1. VHfNbC3 (P3m1), (11-20) slab, 7.8-Å-thick slab: r²SCAN+rVV10+SOC density of states within about 0.2 eV of the Fermi energy 0.362 states/eV per atom
2. Y2ZnIn (Fm-3m), (1 1 0) slab, 12.8-Å-thick slab: DFT-r2SCAN (remark: doubtful) density of states within about 0.2 eV of the Fermi energy 0.944 states/eV per atom
3. CaMgLaAg (P4mm): DFT-PBEsol density of states within about 0.2 eV of the Fermi energy 0.823 states/eV per atom, Fermi velocity averaged over the Fermi surface 3.393 10⁵ m/s
4. Ba2Au3 (R-3m), (10-11) slab, 12.2-Å-thick slab: DFT-r2SCAN density of states within about 0.2 eV of the Fermi energy 0.605 states/eV per atom
5. Sc6SiSe5 (C2/m), (0 1 0) slab, 17.2-Å-thick slab: DFT-r2SCAN density of states within about 0.2 eV of the Fermi energy 0.546 states/eV per atom
6. HfZrW2C4 (C2/m), (0 1 0) slab, 4.7-Å-thick slab: DFT-HSE06 density of states within about 0.2 eV of the Fermi energy 0.340 states/eV per atom
7. TiMo3 (Cmmm): BEEF-vdW density of states within about 0.2 eV of the Fermi energy 0.907 states/eV per atom, Fermi velocity averaged over the Fermi surface 4.306 10⁵ m/s
8. AgCu3Al3 (R3m): r²SCAN+SOC density of states within about 0.2 eV of the Fermi energy 0.286 states/eV per atom